We ran MACE-MPA-0 (machine-learned potential) on Bi3SbAs4Se4 (Cm) (remark: doubtful: it includes the strain energy of another functional's geometry) and found that its formation energy is -0.10 eV/atom.